Computed values

At the DFT-r2SCAN level, tetragonal Ruddlesden-Popper Sr3Hf2O7 (+1.6% biaxial (001) strain at constant perpendicular cell length) shows a mean nearest-neighbor separation of 2.204 Å, a shortest center-to-vertex distance in the Hf coordination polyhedron of 2.063 Å and a longest Hf bond length in the first coordination shell of 2.087 Å.
At the DFT (LDA) level, a two-dimensional (2D) nanosheet of TiSnS3Se (biaxial in-plane strain ε = +2%) shows a mean nearest-neighbor separation of 2.468 Å, a geometric thickness (center to center of the outermost atoms) of 2.969 Å, a shortest center-to-vertex distance in the S coordination polyhedron of 2.385 Å and a longest S bond length in the first coordination shell of 2.684 Å.
At the DFT-r2SCAN level, a sheet of ZrSeTe shows a mean nearest-neighbor separation of 2.768 Å, a geometric thickness (center to center of the outermost atoms) of 3.304 Å, a unit-cell edge length a of 3.921 Å and an average distance from the Zr site to its 6 nearest neighbors of 2.807 Å.
According to DFT-PBEsol, 4H-SiC (+2% [11-20] uniaxial strain, lateral dimensions fixed) has a mean nearest-neighbor separation of 1.895 Å, a shortest center-to-vertex distance in the Si coordination polyhedron of 1.894 Å and a longest Si bond length in the first coordination shell of 1.908 Å.
At the PBE+D3(BJ) level, TiSSe (No. 12) (at the lattice parameters of HfSSe) shows a mean nearest-neighbor separation of 2.484 Å and an average distance from the Ti site to its 6 nearest neighbors of 2.537 Å.
According to r²SCAN+D3(BJ), WHfSe2Te2 (No. 187) (+2% [11-20] uniaxial strain, lateral dimensions fixed) has a mean nearest-neighbor separation of 2.704 Å, a shortest center-to-vertex distance in the Se coordination polyhedron of 2.587 Å and a longest Se bond length in the first coordination shell of 2.605 Å.
According to DFT-r2SCAN, Hf2Ni3Si4 (No. 64) (+3% biaxial (001) strain at constant perpendicular cell length) has a mean nearest-neighbor separation of 2.441 Å, a shortest center-to-vertex distance in the Ni coordination polyhedron of 2.326 Å and a longest Ni bond length in the first coordination shell of 2.882 Å.
At the DFT-PBEsol level, LiAg (No. 221) (at the lattice parameters of MgAg) shows a mean nearest-neighbor separation of 2.843 Å and an average distance from the Li site to its 8 nearest neighbors of 2.843 Å.
At the DFT-PBE level, YScN2 (No. 123) (shear strain of +5.4% between the [001] and [110] directions) shows a mean nearest-neighbor separation of 2.362 Å, a shortest center-to-vertex distance in the N coordination polyhedron of 2.362 Å and a longest N bond length in the first coordination shell of 2.369 Å.
At the r²SCAN+rVV10 level, NbWS2Te2 (P-6m2) (+1.5% shear strain between [11-20] and [0001]) shows a mean nearest-neighbor separation of 2.616 Å, a shortest center-to-vertex distance in the S coordination polyhedron of 2.447 Å and a longest S bond length in the first coordination shell of 2.449 Å.
At the DFT-PBEsol level, NiIrGe (No. 129) (at the lattice parameters of RuIrGe) shows a mean nearest-neighbor separation of 2.458 Å and an average distance from the Ni site to its 12 nearest neighbors of 2.654 Å.
At the DFT-PBE level, SnGeO4 (No. 65) (+2% biaxial (001) strain at constant perpendicular cell length) shows a mean nearest-neighbor separation of 1.981 Å, a shortest center-to-vertex distance in the O coordination polyhedron of 1.958 Å and a longest O bond length in the first coordination shell of 2.160 Å.